First-principles data

According to hybrid DFT (HSE06), the (010) surface of RhPd5 (Cmmm) (11.6 Å film) (remark: doubtful: it includes the strain energy of another functional's geometry) has a surface energy per unit area of 1.4 J/m^2.